Relaxed structures from a DFT study of WF6 adsorbed on AlN(0001), with OH on three in four of the top Al atoms and H2O on the rest

They can include metastable forms and reference structures, such as a clean host or a free molecule. Learned potentials proposed many of the starting structures, and made any amorphous part.

A slab (Al48F6H24N48O12W), relaxed in r2SCAN+rVV10 with the first 57 atoms held:
139
Lattice="10.7517 0 0 -5.3759 9.3113 0 0 0 32" pbc="T T F"
H 1.787 0.009 5.001
H -0.886 1.552 5
H 1.787 3.095 5.001
H 7.163 3.113 5
H 4.49 4.656 5.001
H 1.786 6.216 5.001
H 7.163 6.199 5.001
H -0.886 7.76 5.001
H 1.787 9.302 5.001
N 7.169 0.002 6.023
N 4.48 1.552 6.023
N 9.854 1.552 6.022
N 1.793 3.105 6.023
N 7.169 3.102 6.023
N -0.896 4.656 6.023
N 4.478 4.656 6.023
N -3.583 6.209 6.023
N 1.793 6.206 6.023
N -0.898 7.76 6.023
N 4.48 7.759 6.023
N -3.583 9.31 6.023
Al 3.62 0.064 6.588
Al 0.896 1.552 6.617
Al 6.199 1.552 6.587
Al 3.621 3.04 6.587
Al -1.756 3.167 6.588
Al 0.823 4.655 6.587
Al 6.272 4.655 6.618
Al -1.755 6.144 6.587
Al 3.62 6.271 6.587
Al 0.896 7.76 6.617
Al 6.199 7.759 6.587
Al 3.621 9.248 6.588
N 3.584 0 8.482
N 8.96 0 8.482
N 0.896 1.552 8.482
N 6.272 1.552 8.482
N -1.792 3.104 8.482
N 3.584 3.104 8.482
N 0.896 4.656 8.482
N 6.272 4.656 8.482
N -1.792 6.207 8.482
N 3.584 6.207 8.482
N -4.48 7.759 8.482
N 0.896 7.759 8.482
Al 1.792 0 9.071
Al 7.168 0 9.071
Al -0.896 1.552 9.071
Al 4.48 1.552 9.071
Al 1.792 3.104 9.071
Al 7.168 3.104 9.071
Al -0.896 4.656 9.071
Al 4.48 4.656 9.071
Al -3.584 6.207 9.071
Al 1.792 6.207 9.071
Al -0.896 7.759 9.071
Al 4.48 7.759 9.071
N 1.786 0.005 10.937
N 9.852 1.551 10.937
N 7.172 6.196 10.948
N 4.478 7.749 10.944
N -0.895 7.759 10.948
N 7.161 0.005 10.955
N 4.484 1.558 10.959
N 1.796 3.107 10.957
N 7.161 3.112 10.963
N -0.882 4.652 10.954
N 4.48 4.653 10.966
N 1.789 6.212 10.962
Al 3.579 0.006 11.542
Al 6.274 7.753 11.541
Al 3.59 9.304 11.549
Al 0.886 1.557 11.551
Al 6.27 1.559 11.582
Al -1.788 3.104 11.559
Al 3.583 3.101 11.596
Al 0.905 4.655 11.596
Al 6.267 4.664 11.591
Al -1.786 6.197 11.56
Al 3.582 6.206 11.584
Al 0.893 7.763 11.566
N 3.562 0 13.411
N 0.869 1.546 13.408
N -1.79 3.102 13.429
N -1.769 6.194 13.436
N -4.466 7.752 13.4
N 0.878 7.784 13.449
N 3.588 9.286 13.412
N 6.279 1.564 13.492
N 3.584 3.092 13.494
N 0.916 4.655 13.498
N 6.264 4.673 13.492
N 3.578 6.202 13.475
Al 7.19 0 14.008
Al 9.836 1.531 14.05
Al 7.184 3.121 14.032
Al -0.916 7.763 13.986
Al -3.608 9.31 13.966
Al 4.462 1.524 14.105
Al 1.771 3.062 14.099
Al -0.887 4.638 14.068
Al 4.465 4.655 14.081
Al -3.563 6.234 14.078
Al 1.784 6.232 14.091
Al 4.506 7.749 14.059
O 1.543 0.056 15.788
O 4.47 1.115 15.791
O 9.579 1.333 15.767
O 1.614 2.655 15.784
O 7.425 3.276 15.817
O -1.064 4.398 15.806
O -3.233 6.431 15.783
O 1.689 6.586 15.796
O -1.154 7.842 15.797
O 4.852 7.811 15.759
O 2.008 9.124 15.822
O 4.428 4.604 15.867
H 1.486 1.032 16.048
H 8.303 3.773 16.019
H -2.039 7.352 16.015
H -4.675 8.847 16.025
H 8.231 0.253 16.115
H 1.943 8.131 16.063
H -1.155 8.817 16.067
H -0.913 2.064 16.335
H -0.804 5.072 16.439
H 1.894 3.194 16.535
H 1.939 6.005 16.529
H 6.851 6.368 16.48
H 4.385 7.421 16.511
H 4.315 1.687 16.556
H 6.792 3.327 16.586
F 2.373 4.638 17.57
W 4.326 4.603 17.691
F 3.683 2.792 17.76
F 5.872 3.396 17.766
F 5.9 5.686 17.819
F 3.74 6.436 17.776
F 4.245 4.574 19.542

A slab (Al48F6H24N48O12W), relaxed in r2SCAN+rVV10 with the first 57 atoms held:
139
Lattice="10.7517 0 0 -5.3759 9.3113 0 0 0 32" pbc="T T F"
H 1.787 0.009 5.001
H -0.886 1.552 5
H 1.787 3.095 5.001
H 7.163 3.113 5
H 4.49 4.656 5.001
H 1.786 6.216 5.001
H 7.163 6.199 5.001
H -0.886 7.76 5.001
H 1.787 9.302 5.001
N 7.169 0.002 6.023
N 4.48 1.552 6.023
N 9.854 1.552 6.022
N 1.793 3.105 6.023
N 7.169 3.102 6.023
N -0.896 4.656 6.023
N 4.478 4.656 6.023
N -3.583 6.209 6.023
N 1.793 6.206 6.023
N -0.898 7.76 6.023
N 4.48 7.759 6.023
N -3.583 9.31 6.023
Al 3.62 0.064 6.588
Al 0.896 1.552 6.617
Al 6.199 1.552 6.587
Al 3.621 3.04 6.587
Al -1.756 3.167 6.588
Al 0.823 4.655 6.587
Al 6.272 4.655 6.618
Al -1.755 6.144 6.587
Al 3.62 6.271 6.587
Al 0.896 7.76 6.617
Al 6.199 7.759 6.587
Al 3.621 9.248 6.588
N 3.584 0 8.482
N 8.96 0 8.482
N 0.896 1.552 8.482
N 6.272 1.552 8.482
N -1.792 3.104 8.482
N 3.584 3.104 8.482
N 0.896 4.656 8.482
N 6.272 4.656 8.482
N -1.792 6.207 8.482
N 3.584 6.207 8.482
N -4.48 7.759 8.482
N 0.896 7.759 8.482
Al 1.792 0 9.071
Al 7.168 0 9.071
Al -0.896 1.552 9.071
Al 4.48 1.552 9.071
Al 1.792 3.104 9.071
Al 7.168 3.104 9.071
Al -0.896 4.656 9.071
Al 4.48 4.656 9.071
Al -3.584 6.207 9.071
Al 1.792 6.207 9.071
Al -0.896 7.759 9.071
Al 4.48 7.759 9.071
N 1.788 0.007 10.947
N 9.849 1.559 10.944
N 7.162 3.106 10.948
N -3.58 6.198 10.946
N 4.483 7.755 10.941
N 4.483 1.551 10.955
N 1.795 3.103 10.954
N -0.893 4.659 10.964
N 4.481 4.654 10.951
N 1.787 6.209 10.963
N -0.891 7.763 10.965
N 1.789 9.301 10.953
Al -4.476 7.751 11.548
Al 3.59 9.306 11.549
Al 3.579 0.008 11.564
Al 0.884 1.558 11.556
Al 6.277 1.551 11.571
Al 3.591 3.101 11.579
Al 8.947 3.109 11.569
Al 0.9 4.648 11.577
Al 6.27 4.654 11.58
Al -1.797 6.21 11.576
Al 3.59 6.207 11.563
Al 0.899 7.759 11.586
N 6.289 1.533 13.447
N 0.864 1.555 13.424
N 8.94 3.122 13.449
N 6.263 4.657 13.448
N 3.587 6.212 13.44
N -4.465 7.751 13.41
N 3.595 9.303 13.413
N 3.56 0.006 13.453
N 3.6 3.091 13.464
N 0.909 4.641 13.477
N -1.79 6.221 13.469
N 0.9 7.754 13.501
Al 7.2 0.004 14.043
Al 9.826 1.562 14.034
Al -0.902 4.654 14.03
Al 1.811 6.19 14.029
Al -0.914 7.771 14.038
Al 4.506 7.766 14.046
Al -3.619 9.308 13.985
Al 4.499 1.538 14.078
Al 1.804 3.062 14.073
Al 7.145 3.108 14.106
Al 4.486 4.654 14.07
Al 7.155 6.202 14.092
F -0.925 4.73 15.716
O 7.543 0.018 15.849
O 1.539 0.124 15.811
O 4.61 1.199 15.808
O 9.544 1.418 15.768
O 1.764 2.685 15.783
O 6.861 2.963 15.806
O 4.191 4.756 15.812
O 2.074 6.133 15.842
O 6.94 6.26 15.801
O 4.648 7.879 15.793
O -0.84 8.03 15.824
H 8.43 0.695 15.966
H 1.563 1.117 16.044
H 2.976 5.661 16.032
H -0.819 9.063 16.04
H 5.231 7.181 16.138
H -4.705 9.024 16.075
H 5.354 1.667 16.226
H 2.481 8.486 16.217
H -1.021 2.107 16.428
H 2.381 3.097 16.395
H 4.953 4.721 16.399
H 7.302 3.467 16.498
H -3.151 6.141 16.493
H 1.431 5.901 16.587
H -1.157 7.44 16.562
F -1.69 6.419 17.541
F -0.502 3.158 17.71
O 0.631 5.518 17.878
F 8.128 4.273 18.074
W -0.847 4.867 18.479
F -1.358 5.973 19.877
F -0.23 3.933 19.953
